First-principles data

[DFT-PBEsol] Sr2In3Bi2 (100) surface in C2/m, no. 12, 16.8 Å thick film: electron work function = 3.62 eV
[DFT (LDA)] Ga5Ge (010) surface in Cmmm, no. 65, 17.9 Å thick film: electron work function = 4.50 eV
[DFT-PBEsol] Ta2Nb7 in C2/m, (010) surface, 9.3 Å film: electron work function = 4.67 eV
[optB88-vdW] PtSnSe (100) surface in Pca21, no. 29, 12.5 Å thick film: electron work function = 4.85 eV
[hybrid DFT (HSE06)] La6In2N, thin film exposing the (111) face, around 12 Å in thickness, indices relative to the ordered structure's axes, outermost In exchanged for Tl: electron work function = 3.05 eV
[DFT-PBEsol] Ba2CuO3 (100) surface in Immm, no. 71, 7.5 Å thick film: electron work function = 1.88 eV
[BEEF-vdW] Ca3Zn2Ga (10-10) surface in P-3m1, no. 164, 13.3 Å thick film: electron work function = 3.29 eV
[DFT (r2SCAN)] YHfNi2Al4 in Amm2, (010) surface, 8.1 Å film: electron work function = 4.18 eV
[DFT-PBEsol] LiGaSi in F-43m, (110) surface, 22.6 Å film (remark: doubtful): electron work function = 4.11 eV
[DFT-PBEsol] Ti2MoAu (110) surface in P4/mmm, no. 123, 11.3 Å thick film: electron work function = 4.41 eV
[HSE12] Mn2Ag2AsS6 (110) surface in C2/m, no. 12, 15.2 Å thick film (remark: not the ground state; doubtful: this k-mesh is coarse for a metal): electron work function = 5.12 eV
[DFT (r2SCAN)] Y2CuTe, thin film exposing the (010) face, around 11 Å in thickness, indices relative to the ordered structure's axes, outermost Te exchanged for Se: electron work function = 3.16 eV
[DFT (r2SCAN)] Pt6Ga8Ge (10-11) surface in R-3, no. 148, 11.8 Å thick film: electron work function = 4.75 eV
[hybrid DFT (HSE06)] ordered Zr0.6Ti0.4N (010) surface in Immm, no. 71, 6.7 Å thick film: electron work function = 2.20 eV
[hybrid DFT (HSE06)] Pb4CdS5 (100) surface in Immm, no. 71, 6.1 Å thick film: electron work function = 4.51 eV
[r2SCAN+rVV10] YCu3P2 (11-20) surface in P-3m1, no. 164, 5.9 Å thick film: electron work function = 4.28 eV